formula & space group & case & method & defect formation energy [eV] \\
\hline
ScInN2 & P4/nmm & neutral N vacancy (next to 1 In and 5 Sc), 32-atom cell, from the pure elements & MACE-MPA-0 (machine-learned potential) & 3.23 \\